First-principles data

[GGA-PBE] Ta2O5 in Cmmm, (010) surface, 19.5 Å film (remark: doubtful: it includes the strain energy of another functional's geometry): surface energy = 0.55 J/m²
[WC] (100) D022 VPd₃ surface in I4/mmm, #139, t_film = 7.6 Å: net magnetic moment = 0.33 μB per atom
[GGA-PBE] HfO₂, slab cut parallel to the (100) plane, approx. thickness 10 Å, Se instead of the outermost O: mean distance to the nearest neighbour = 2.128 Å, height between the outermost atoms = 10.61 Å, distance from a replaced site to the nearest atom of the rest of the film = 2.545 Å
[GGA-PBEsol] orthorhombic ordered W₀.₅Mo₀.₅Si₂ in Cmmm, #65: lattice constant a = 4.523 Å, lattice constant b = 7.822 Å, lattice constant c = 4.523 Å, density = 8.139 g/cm³, mean distance to the nearest neighbour = 2.591 Å, shortest distance between two atoms = 2.583 Å
[GGA-PBE] Bi3SbS3Te3, sheet: lattice constant a = 4.189 Å, lattice constant b = 7.268 Å, height between the outermost atoms = 7.204 Å
[GGA-PBEsol] (11-20) rhombohedral CdSnPAs surface in R3m, #160, t_film = 4.2 Å: mean distance to the nearest neighbour = 2.504 Å, distance between the film's outermost nuclei = 3.128 Å, shortest distance between two atoms = 2.444 Å
[GGA-PBEsol] (110) antifluorite Na₂Se surface in Fm-3m, #225, t_film = 19.4 Å: electron affinity = 2.72 eV
[r²SCAN] Si2GeO6 in C222: volume = 14.5 Å³ per atom
[GGA-PBEsol] tetragonal CoNiIn₂ in P4/mmm, #123: volume = 14.8 Å³ per atom
[GGA-PBE] (10-10) trigonal Zn₃Si₂GeN₆ surface in P31m, #157, t_film = 4.7 Å: ionization potential = 5.62 eV
[HSE06@PBE] WSSe in P-3m1, sheet, 1 layer (remark: doubtful): ionization potential = 6.01 eV
[DFT-LDA] BaAg2TiS4 in I222: volume = 22.0 Å³ per atom